First-principles data

KSb (potassium antimonide) [#14], electron trapped by its own lattice distortion by r2SCAN+rVV10 (remark: no self-trapped carrier was found) → trapping energy 0.00 eV
CoMnV4O12 [P1], (010) surface, ending in O (out of VO) over V (out of VO) and O, from the bulk band edges by HSE → electron affinity 5.49 eV